Simulation summary

| Compound | Case | Functional | Remark | (φ_n^top − φ_n^bottom)/e at zero displacement field [V] |
|---|---|---|---|---|
| short-circuited TiN(111)/Al₀.₆₇Sc₀.₃₃N(0001)/TiN(111) capacitor with a wurtzite film and Ti-terminated electrodes | 8 cation planes thick, ordered alloy with zigzag chains of the rarer cation, rock-salt TiN strained to fit the film, abrupt single-domain model, with Sc in place of all the outermost cations at its top interface | TASK on r2SCAN+rVV10 geometries | not checked against measurements; the electrode is strained by up to 5.6%; carriers spilled into the film in r2SCAN+rVV10, so barriers and fields reflect a pinned band edge, not the interface; such voltages were far off in lab checks, mostly with the wrong sign | -0.79 |